DFT results

β-ZrF4(100) plus one ZrF4 formula unit, reaction Zr* + F* + SiH4(g) → ZrH* + SiH3F(g) at the added Zr atom (originally bonded to 6 F), surface area of 1.54 nm² per cell
functional: rev-vdW-DF2//r²SCAN+rVV10
remark: not checked against measurements
ΔE of ligand uptake: 1.04 eV

the reaction WCl6* + Si* → WCl5* + SiCl* on Si-terminated tetragonal WSi2(112) precovered with 14.5 Si per nm², 1.24 nm² cell
functional: rev-vdW-DF2
remark: this method puts whole depositions too far uphill; the layer rearranges into a lower form than its reference; an adsorbed state may be short-lived; the surface itself rearranges; the search may have missed a lower arrangement of the layer
surface reaction energy ΔE, each adsorbate in its own cell: -1.45 eV

substitutional Ag on the Zr site in amorphous Ni50Zr50, unweighted average over sites
functional: r²SCAN
remark: this method missed its lab check; a learned potential made the glass; only 1 site gave a value; sites were chosen for an easy hop of the host's atom
vacancy-mechanism activation energy referenced to Zr self-diffusion, ΔE_m − E_b with E_b positive for attraction: 0.31 eV

GaP (gallium monophosphide), C_{i}, 1 × 10²⁰ cm⁻³ defects in the +1 charge state, 1 unpaired electron each, excluding scattering by free carriers
functional: r²SCAN + T-matrix and Boltzmann transport
remark: this method missed its lab check on dopants that give free carriers; the defect's scattering is probably a little low; leaves out scattering by the defect's spin or reorientation
decrease in the lattice contribution to the thermal conductivity at 300 K: 65 %
increase in thermal resistivity at 300 K: 18 m K/kW

bare β-Si3N4(0001), C atom (bonded to 3 H and N; C-N 1.44 Å; one of 2 alike) of intact adsorbed Ti(NMe2)4, coverage 0.67 per nm²
functional: r²SCAN on r²SCAN+rVV10 geometries
remark: the surface is metastable, as it has a lower form; at best metastable, as a reacted form is lower
net Bader charge of the carbon atom in the ground state: 0.43 e
C Bader charge (core-hole state, incl. hole charge): -0.72 e
adsorbate's uptake of Bader electrons in response to core ionisation (overstates the charge transfer): 0.25
spread of initial-state C 1s binding-energy shifts over like sites (maximum minus minimum): 0.46 eV

Pd (palladium) (space group Fm-3m, #225), vacancy-trapped phosphorus, vacancy creation plus P insertion from a P2 gas reservoir, P–Pd coordination number 8
functional: r²SCAN+rVV10 on rescaled r²SCAN geometries
remark: not checked against measurements; run without spin, though r2SCAN would give the crystal moments
dissolution energy neglecting zero-point vibrations: -2.13 eV
ΔE_sol (with r2SCAN ZPE correction): -2.12 eV

clean Al(111), ordered monolayer of the phosphonic acid C6H6F9O3P (R-PO(OH)2 → RPO3H* + ½ H2, R = 1H,1H,2H,2H-perfluorohexyl), coverage 3.63 molecules nm⁻², 1 per surface cell
functional: optB88-vdW on rev-vdW-DF2 geometries
remark: this kind of calculation missed its lab check; such changes were mostly too negative; noisy by about 0.05 eV; a thicker slab binds a little more weakly
Φ_coated − Φ_uncoated: -0.02 eV

bare Ta(110), C atom (in C3H9Si; bonded to 3 H and Si, and to Ta of the surface; one of 2 alike) of reacted SiMe3Cl (split into C3H9Si (on Ta) and Cl (on Ta)), coverage 0.81 per nm²
functional: r²SCAN+rVV10
remark: other products may be lower
length of the shortest carbon–hydrogen bond: 1.09 Å
max. C-H bond distance: 1.12 Å
C-Si bond distance: 1.93 Å
distance from adsorbate C to the bonded surface Ta atom: 2.67 Å
z coordinate relative to the highest non-hydrogen atom of the slab without adsorbate: 2.8 Å

amorphous Ga-Zn mixed oxide with a molar Ga-to-Zn ratio of 1:1, O atom (of a hydroxyl; neighbours Ga at 1.83 Å (which has 4 O), Ga at 1.92 Å (5 O); H at 1.013 Å; 1.01 Å from the defect) at interstitial H (charge +1; as a hydroxyl; nearest metals Zn at 2.5 Å, Ga at 2.5 Å, Ga at 2.5 Å, Ga at 2.6 Å and Zn at 2.8 Å)
functional: r²SCAN with half a core hole
remark: such values missed their lab check; a learned potential made the glass; includes a lasting rearrangement of the glass
E_onset(with defect) − E_onset(without defect) for the same atom's O K-edge absorption: 1.08 eV
shift of the intensity-weighted mean energy of the O K-edge absorption vs. the same atom with the defect absent: 1.22 eV

fluorinated bixbyite Y2O3(111) surface (3.1 bridging F/nm²), surface O atom (bonded to 3 Y, and to Si of the adsorbate; 0.2 Å below the adsorbate-free surface's top heavy atom) beside reacted SiMe3Cl (split into C3H9Si (on O) and Cl (on Y)), θ = 0.52 nm⁻²
functional: HSE06 ΔSCF on r²SCAN+rVV10 geometries
remark: its lab check passed, but had no case like this; other products may be lower
E_B(O 1s) (adsorbate-free surface E_vac = 0, calibrated to one experimental line): 535.90 eV
XPS chemical shift of O 1s from the substrate component: 1.99 eV

the second intermediate in the aqueous cleavage of the Si-N bond of Si(NH2)F2-N(SiH3)2 (a cluster model of silicon nitride) by OH⁻ with N(CH3)4⁺, 3 further explicit waters, etchant at 1 mol/L, its parts already together, associative path; at this point: adduct
functional: ωB97M-V/SMD//B3LYP-D4
Si-N Wiberg bond order (bond to the leaving group): 0.56
intrinsic atomic orbital partial charge on the central silicon atom: 1.84 e
IAO-derived partial atomic charge on the N being displaced: -1.33 e

a-InGaZnO (In:Ga:Zn = 1:4:1), Ga atom (bonded to 4 O at 1.84 to 1.91 Å), defect-free, melt-quenched sample 5
functional: HSE06 on r²SCAN geometries
remark: such values missed their lab check; a learned potential made the glass
C_Q(⁷¹Ga): -14.8 MHz

InGaZnO4 (indium gallium zinc oxide) (space group P2/m, #10), Hf_{In}-Li_{Zn} associate, Ga and Zn ordered in rows, charge +1, spin 1/2, on the In site with 6 O at a mean 2.19 Å, about C1 symmetry, nucleus: Li with 5 O at 1.93 to 2.23 Å, part of the defect, 2.14 Å from the atom with the most spin
functional: HSE06
⁷Li A-tensor eigenvalue with the smallest absolute value: 2.13 MHz
⁷Li A-tensor eigenvalue with the second-largest absolute value: -3.92 MHz
⁷Li A-tensor eigenvalue with the largest absolute value: -4.65 MHz

amorphous In-Zn mixed oxide with a molar In-to-Zn ratio of 1:3, O atom (bonded to 2 In and 2 Zn; 3.14 Å from the defect) at an O vacancy (charge 0; the missing O was bonded to 2 In and 2 Zn; nearest metals Zn at 1.8 Å, In at 2.2 Å, In at 2.2 Å, Zn at 2.4 Å and Zn at 3.1 Å)
functional: r²SCAN
remark: not checked against measurements; a learned potential made the glass; it may ionize in a larger cell; with the core hole its sign may differ
O 1s XPS binding energy shift (initial-state approximation) referenced to the mean of all O sites in the defect-free film: 0.26 eV
O 1s BE shift (initial state only, same atom, defective minus pristine): 0.10 eV

nitrogen vacancy near the interface of silicon (111) with Si3N4, 4.5 Å from interface 1 in a-Si3N4, coordinated by 3 Si
functional: HISS
remark: one site in one model; a metastable level in HSE06; the same calculation in HSE06 missed its lab check
ε(+1/0) − E_VBM, Si: 0.63 eV

Ru(acac)2(CO)2 adsorbed on Ru(0001) precovered with 4.4 C2H5 per nm², 1.59 nm² cell, acac: acetylacetonate
functional: RPBE//rev-vdW-DF2
remark: the same calculation in rev-vdW-DF2 missed its lab check on clean surfaces; the layer rearranges into a higher form than its reference, and a lower one may exist; the search may have missed a lower arrangement of the layer
adsorption energy (negative values indicate binding): 3.28 eV
ΔE_ads relative to the clean surface (positive = weaker adsorption): 2.76 eV